{"compound": "Hf₄Co₂CuRh", "space_group": "P4/mmm, tetragonal", "method": "r2SCAN", "mean atomic volume [Å3/atom]": 16.4}